First-principles data

Interstitial Ni in bixbyite In2O3 [Ia-3] (charge +2, 2 unpaired electrons) was studied in HSE06 hybrid DFT, where its Ni–O distance to the 3 nearest O neighbors equals 2.09 Å, its Ni–O bond-stretching stiffness for each of the 3 O atoms closest to Ni equals 2.6 eV/Å², its distance from Ni to each of its 4th through 6th closest O neighbors equals 2.26 Å, its k_stretch(Ni–O) for the 4th–6th nearest O equals -0.5 eV/Å², its d(Ni–In) to the closest In atom equals 2.58 Å and its Ni–In stretching force constant for the nearest In atom equals 6.0 eV/Å².